Compound, Space group, Functional, net spin moment [μB/atom]
La3BiO7, Cmcm, r2SCANh, 0.00